Simulation summary

## gas-phase oxygen transfer Ir(hfac)(CO) + N2O → IrO(hfac)(CO) + N2, hfac: hexafluoroacetylacetonate
ωB97M-V//ωB97X-D3(BJ) results
remark: this method missed its lab check on activation energies; strong spin-orbit coupling is left out; a far lower saddle may exist
Δ‡H at 298 K (triplet PES, referenced to separated reactants): 72.0 kJ mol⁻¹

## oxidative addition reaction RhH(PF₃)₃ + CH₄ → RhH₂(CH₃)(PF₃)₃ in the gas phase
r2SCAN-D4//ωB97X-D3(BJ) results
remark: the same calculation in ωB97M-V missed its lab check on activation energies
enthalpy of activation at 298 K (singlet pathway, from separated reactants): 70.8 kJ mol⁻¹

## gas-phase protolysis Pt(acac)2 + (CH3)3CNH2 → Pt((CH3)3CNH)(acac) + Hacac, Hacac: acetylacetone (enol), acac: acetylacetonate
PBE0-D3(BJ)//ωB97X-D3(BJ) results
remark: the same calculation in ωB97M-V missed its lab check on activation energies; the saddle lies below the separated products
enthalpy of activation at 298 K (singlet pathway, from separated reactants): 77.9 kJ mol⁻¹

## gas-phase ligand exchange TiHCpCl2 + SiH4 → TiH2CpCl + SiH3Cl
PW6B95-D3(BJ)//ωB97X-D3(BJ) results
remark: not checked against measurements; the saddle lies below the separated products
enthalpy of activation at 298 K (singlet pathway, from separated reactants): 82.0 kJ mol⁻¹